As measured, unstrained ZnS (zincblende, F-43m) has a band gap of 3.7 eV (300 K). zincblende zinc(II) sulfide (applied [001]–[110] shear of +1.5%) was studied in GW (G₀W₀@PBE), where its calculated electronic band gap equals 3.35 eV. Within SevenNet-0 (machine-learned potential), Mg6ZnO7 (R-3m) is found to have a heat of formation of -2.53 eV/atom. In experiments on WSi2 (I4/mmm), the formation enthalpy is -91.8 kJ/mol, or -0.317 eV/atom. tungsten disilicide (P6/mmm) was studied in DFT (PBE) (remark: doubtful: it includes the strain energy of another functional's geometry), where its heat of formation equals 0.36 eV/atom. Within DFT (PBEsol), Sc6InN7 (R-3m) (at 2 GPa) is found to have a cell volume per atom of 11.3 Å³/atom.